According to r2SCAN+rVV10, P2Pb3S8 (P213) has a reaction energy for loss of solid sulfur of 0.14 eV per S atom and a mass of sulfur liberated in step 1 relative to initial sample mass of 3.4 %.